cubic Fr2RbCeCl6 (Fm-3m) by HSE06 -> computed lowest direct bandgap 4.33 eV
rhombohedral SrPdF6 (R-3m) by HSE06 -> computed lowest direct bandgap 4.34 eV, computed E_gap with SO coupling 4.20 eV
weberite-type Gd3TaO7 (C2221) by HSE06 -> computed lowest direct bandgap 5.36 eV, computed E_gap with SO coupling 5.02 eV
C20H15Br2NO (P-1) by r2SCAN+rVV10 -> computed lowest direct bandgap 2.59 eV